{"compound": "gaseous Si(nPr)F2", "system": "name: difluoro(propyl)silicon", "method": "B2GP-PLYP-D3(BJ)//ωB97X-D3(BJ)", "adiabatic EA [eV]": 1.56}
{"compound": "gaseous nOctSH", "system": "name: 1-octanethiol", "method": "B2GP-PLYP-D3(BJ)//ωB97X-D3(BJ)", "remark": "not checked against measurements; the ion is at best metastable", "AEA to a weakly bound anionic complex of fragments [eV]": -0.50, "VDE of the anion (dissociated into weakly bound fragments) [eV]": 2.53}
{"compound": "gaseous SnH3Me", "system": "name: trihydrido(methyl)tin", "method": "r2SCAN-D4//ωB97X-D3(BJ)", "remark": "not checked against measurements; the ion is at best metastable", "adiabatic EA [eV]": -0.41, "first VDE of the corresponding monoanion [eV]": 0.95}
{"compound": "gaseous NbFCl", "system": "name: chlorofluoroniobium", "method": "PBE0-D3(BJ)//ωB97X-D3(BJ)", "remark": "not checked against measurements; a ground state's spin is unsure", "adiabatic EA [eV]": 0.93, "first VDE of the corresponding monoanion [eV]": 0.99}
{"compound": "gaseous ZrCl(OH)3", "system": "name: chlorotrihydroxozirconium", "method": "CCSD(T)//ωB97X-D3(BJ)", "remark": "not checked against measurements; the ion is at best metastable; a dipole-bound anion wouldn't show in this basis", "adiabatic EA [eV]": -0.02}
{"compound": "gaseous InCl3(CO)", "system": "name: carbonyltrichloroindium", "method": "PBE0-D3(BJ)//ωB97X-D3(BJ)", "remark": "not checked against measurements; the ion is at best metastable", "adiabatic EA [eV]": 2.20, "first VDE of the corresponding monoanion [eV]": 3.25}
{"compound": "gaseous SiH3(OCH2CF3)", "system": "name: (2,2,2-trifluoroethoxy)silane", "method": "B2GP-PLYP-D3(BJ)//ωB97X-D3(BJ)", "remark": "not checked against measurements; the ion is at best metastable", "adiabatic EA [eV]": -0.77, "first VDE of the corresponding monoanion [eV]": 1.11}
{"compound": "gaseous IrCp(CO)(CNMe)", "system": "name: carbonyl(cyclopentadienyl)(methyl isocyanide)iridium", "method": "r2SCAN-D4//ωB97X-D3(BJ)", "remark": "not checked against measurements; the ion is at best metastable; a dipole-bound anion wouldn't show in this basis", "adiabatic EA [eV]": 0.16}